Simulation summary

Experiment gives unstrained BeO (P63mc) a band gap of 10.4 eV. revM11 predicts that wurtzite beryllium oxide (P63mc) (uniaxial strain ∥ [1-100]: +3.6%, transverse dimensions constant) has a calculated VBM–CBM gap of 15.2 eV.
rSCAN gives Sb2Se2Te (R3m) ([0001] axis strained uniaxially by -1%) a calculated VBM–CBM gap of 0.5 eV.
evGW0+BSE predicts that Cs2HgSe (Fm-3m) has a refractive index at λ = 589 nm from the Bethe–Salpeter equation of 2.963.
r2SCAN+SOC gives LaRhSiN (P4/nmm) a volume of 16 Å³ per atom.
PET-OMAD-S (machine-learned potential) gives Cd2MgS2Se (Imm2) an isotropic average of the lattice thermal conductivity tensor at 300 K of 6.768 W m⁻¹ K⁻¹ and an isotropic average of the lattice thermal conductivity tensor at 300 K in the absence of isotopic disorder of 6.932 W m⁻¹ K⁻¹.
HSE06+D3 gives RuO4 (I-42m) (at 3 GPa) a calculated lowest direct band-gap energy E_dir of 3.704 eV.
r2SCAN predicts that magnesium metavanadate (C2/m) has a wavenumber of the lowest-lying optical phonon at the Brillouin zone centre (negative if imaginary) of 108.8 1/cm.
r2SCAN gives CdHgZn5S7 (R3m) an a-axis lattice constant of 3.895 Å, a cell length c of 67.74 Å, a ρ_calc of 4.839 g cm⁻³ and an avg. NN distance rNN of 2.356 Å.